First-principles data

[r²SCAN molecular dynamics] InP (indium monophosphide) [F4̄3m, cubic], primary knock-on phosphorus atom, single 14.3 eV recoil along [-0.2 -1 -0.57] in a 144-atom cell at 0 K, 4-fold In coordination, launched 29° from the vector to a bonded neighbour, initial line of flight passing 1.2 Å from the In atom 2.2 Å ahead: distance between the recoiling atom and its original site 433.84 fs into the recoil = 3.08 Å, distance between the recoiling atom and its original site 652.87 fs into the recoil = 3.02 Å
[r²SCAN on HSE06 geometries] alpha-Al2O3 [R-3c], Y on Al's site next to interstitial O, charge +2, spin 1, about C1 symmetry, nucleus: O with 3 Al at 1.90 to 2.17 Å, 1 O at 2.08 Å and 1 Y at 2.35 Å, 4.87 Å from the atom with the most spin (remark: in a test radical the isotropic part was over 25% off the all-electron value): isotropic hyperfine parameter a for ¹⁷O = -37.3 MHz, ¹⁷O dipolar hyperfine coupling T (A∥ = a_iso + 2T) = -42.1 MHz